Computed values

tetragonal Ba2Ca2OSe2F2 in I4/mmm by r2SCAN → electrons per atom (filled shells, Ba 5p) 6.0, band centre from the valence band top (filled shells, Ba 5p) -11.72 eV, electrons per atom (filled shells, O 2p) 5.4, band centre from the valence band top (filled shells, O 2p) -1.52 eV, electrons per atom (filled shells, Se 4p) 5.4, band centre from the valence band top (filled shells, Se 4p) -0.93 eV
monoclinic AlGe in Cm by r2SCAN → electrons per atom (filled shells, Al 3p) 1.8, band centre from the Fermi level (filled shells, Al 3p) -4.84 eV, electrons per atom (filled shells, Ge 4s) 1.4, band centre from the Fermi level (filled shells, Ge 4s) -8.52 eV, electrons per atom (filled shells, Ge 4p) 2.9, band centre from the Fermi level (filled shells, Ge 4p) -3.28 eV
tetragonal Ag2BiGeTe4 in I-42m by r2SCAN+rVV10 → electrons per atom (filled shells, Ge 4s) 1.5, band centre from the Fermi level (filled shells, Ge 4s) -9.53 eV, electrons per atom (filled shells, Ge 4p) 2.4, electrons per atom (filled shells, Te 5s) 1.8, band centre from the Fermi level (filled shells, Te 5s) -11.64 eV, electrons per atom (filled shells, Te 5p) 4.4
Mn3Au5 in P4/mmm by r2SCAN → electrons per atom (filled shells, Mn 3d) 5.5, band centre from the Fermi level (filled shells, Mn 3d) -3.33 eV, electrons per atom (filled shells, Au 5d) 9.7, band centre from the Fermi level (filled shells, Au 5d) -4.83 eV
orthorhombic In4Br3F in Pmn21 by r2SCAN+rVV10 → electrons per atom (filled shells, In 5s) 1.7, band centre from the valence band top (filled shells, In 5s) -3.39 eV, electrons per atom (filled shells, In 5p) 0.9, band centre from the valence band top (filled shells, In 5p) -3.72 eV, electrons per atom (filled shells, Br 4p) 5.3, band centre from the valence band top (filled shells, Br 4p) -3.31 eV
monoclinic C12H10CdN2O8 in P2/c by r2SCAN+rVV10 → electrons per atom (filled shells, C 2p) 2.5, band centre from the valence band top (filled shells, C 2p) -5.25 eV, electrons per atom (filled shells, O 2p) 4.8, band centre from the valence band top (filled shells, O 2p) -3.43 eV
orthorhombic Sr3Cu9Si2 in Immm by r2SCAN → electrons per atom (filled shells, Cu 3d) 9.8, band centre from the Fermi level (filled shells, Cu 3d) -3.18 eV, electrons per atom (filled shells, Si 3p) 3.7, band centre from the Fermi level (filled shells, Si 3p) -3.24 eV
Rb2Mg3SnAs4 in Cm by r2SCAN+rVV10 → electrons per atom (filled shells, Rb 4p) 6.0, band centre from the Fermi level (filled shells, Rb 4p) -11.53 eV, electrons per atom (filled shells, Sn 5s) 1.3, band centre from the Fermi level (filled shells, Sn 5s) -7.98 eV, electrons per atom (filled shells, Sn 5p) 2.3, electrons per atom (filled shells, As 4s) 1.7
rhombohedral Ba7Bi(BO3)6 in R-3 by r2SCAN → electrons per atom (filled shells, Ba 5p) 5.9, band centre from the valence band top (filled shells, Ba 5p) -11.06 eV, electrons per atom (filled shells, Bi 6s) 1.6, band centre from the valence band top (filled shells, Bi 6s) -8.90 eV, electrons per atom (filled shells, Bi 6p) 1.3, band centre from the valence band top (filled shells, Bi 6p) -5.11 eV
orthorhombic Ca3Ni3In in Cmcm by r2SCAN → electrons per atom (filled shells, Ni 3d) 9.0, band centre from the Fermi level (filled shells, Ni 3d) -1.59 eV, electrons per atom (filled shells, In 5s) 1.5, band centre from the Fermi level (filled shells, In 5s) -5.95 eV, electrons per atom (filled shells, In 5p) 2.9, band centre from the Fermi level (filled shells, In 5p) -2.43 eV
monoclinic Na3Ce2PuS6 in C2/m by r2SCAN → electrons per atom (filled shells, Ce 5d) 1.7, electrons per atom (filled shells, Ce 4f) 1.2, band centre from the valence band top (filled shells, Ce 4f) -0.29 eV, electrons per atom (filled shells, Pu 6d) 2.0, electrons per atom (filled shells, Pu 5f) 5.3, band centre from the valence band top (filled shells, Pu 5f) -1.14 eV
tetragonal CaAs4 in P41212 by r2SCAN+rVV10 → electrons per atom (filled shells, As 4s) 1.7, band centre from the valence band top (filled shells, As 4s) -10.25 eV, electrons per atom (filled shells, As 4p) 3.6, band centre from the valence band top (filled shells, As 4p) -2.43 eV
tetragonal CaIn8 in I4/mmm by r2SCAN → electrons per atom (filled shells, In 5s) 1.3, band centre from the Fermi level (filled shells, In 5s) -4.72 eV, electrons per atom (filled shells, In 5p) 1.8, band centre from the Fermi level (filled shells, In 5p) -3.41 eV
hexagonal V5P3 in P63/mcm by r2SCAN → electrons per atom (filled shells, V 3d) 4.1, band centre from the Fermi level (filled shells, V 3d) -2.32 eV, electrons per atom (filled shells, P 3p) 3.7, band centre from the Fermi level (filled shells, P 3p) -5.28 eV
rhombohedral PdAu2Sn4 in R-3m by r2SCAN → electrons per atom (filled shells, Sn 5p) 2.5, band centre from the Fermi level (filled shells, Sn 5p) -3.52 eV
monoclinic K2Mg3Cl8 in C2/m by r2SCAN+rVV10 → electrons per atom (filled shells, K 3p) 6.0, band centre from the valence band top (filled shells, K 3p) -11.08 eV, electrons per atom (filled shells, Cl 3p) 5.8, band centre from the valence band top (filled shells, Cl 3p) -1.28 eV
monoclinic YAuTe2 in Cm by r2SCAN+rVV10 → electrons per atom (filled shells, Y 4d) 2.0, electrons per atom (filled shells, Au 5d) 9.7, band centre from the valence band top (filled shells, Au 5d) -4.68 eV, electrons per atom (filled shells, Te 5s) 1.8, band centre from the valence band top (filled shells, Te 5s) -11.34 eV, electrons per atom (filled shells, Te 5p) 4.5
CdBiSb in C2/m by r2SCAN+rVV10 → electrons per atom (filled shells, Sb 5s) 1.8, band centre from the Fermi level (filled shells, Sb 5s) -9.13 eV, electrons per atom (filled shells, Sb 5p) 3.6, band centre from the Fermi level (filled shells, Sb 5p) -2.79 eV
tetragonal La2AgCuO2Te2 in P-4m2 by r2SCAN → electrons per atom (filled shells, Te 5p) 4.8, band centre from the valence band top (filled shells, Te 5p) -2.88 eV
CaIn4Ga2 in P4/nbm by r2SCAN → electrons per atom (filled shells, In 5s) 1.1, band centre from the Fermi level (filled shells, In 5s) -5.43 eV, electrons per atom (filled shells, In 5p) 1.9, band centre from the Fermi level (filled shells, In 5p) -3.41 eV, electrons per atom (filled shells, Ga 4s) 1.1, band centre from the Fermi level (filled shells, Ga 4s) -6.97 eV
monoclinic SrFeBP2O8(OH)2 in C2/c by r2SCAN+U → electrons per atom (filled shells, P 3p) 1.1, band centre from the valence band top (filled shells, P 3p) -5.00 eV, electrons per atom (filled shells, O 2p) 5.1, band centre from the valence band top (filled shells, O 2p) -2.97 eV
Y2RhCu in Amm2 by r2SCAN → electrons per atom (filled shells, Y 4d) 2.0, band centre from the Fermi level (filled shells, Y 4d) -2.09 eV, electrons per atom (filled shells, Rh 4d) 8.5, band centre from the Fermi level (filled shells, Rh 4d) -2.32 eV, electrons per atom (filled shells, Cu 3d) 9.7, band centre from the Fermi level (filled shells, Cu 3d) -3.35 eV
Ta4NbRh5 in P4/mmm by r2SCAN → electrons per atom (filled shells, Ta 5d) 3.9, band centre from the Fermi level (filled shells, Ta 5d) -2.68 eV, electrons per atom (filled shells, Nb 4d) 4.2, band centre from the Fermi level (filled shells, Nb 4d) -2.42 eV, electrons per atom (filled shells, Rh 4d) 8.2, band centre from the Fermi level (filled shells, Rh 4d) -3.13 eV
monoclinic CsCr2TiO8 in C2/m by r2SCAN+U → electrons per atom (filled shells, O 2p) 4.7, band centre from the Fermi level (filled shells, O 2p) -4.49 eV